{"formula": "interstitial boron at the coincidence boundary between IrAl(110) and the Ta-terminated (0001) surface of WC-type TaN", "case": "solute coverage 1 atom per 1.14 nm², 9:16 coincidence cell, 5.9° rotation, TaN strained -0.4% and -4.2%", "xc": "r2SCAN", "remark": "not checked against measurements; an idealized interface, with no sites tried inside the TaN", "most negative segregation energy from an interstitial site in bulk IrAl (negative if segregation is favoured) [eV]": -4.22}
{"formula": "interstitial N at the coincidence interface of IrAl(110) with O-terminated α-quartz SiO2(0001)", "case": "one solute atom per 1.27 nm², matched at 10:6 surface cells, rotated by 0°, SiO2 strained by 1.4% and -0.6%", "xc": "RPBE", "remark": "not checked against measurements; an idealized interface, with no sites tried inside the SiO2; the partner has distorted", "most negative segregation energy from an interstitial site in bulk IrAl (negative if segregation is favoured) [eV]": -3.04}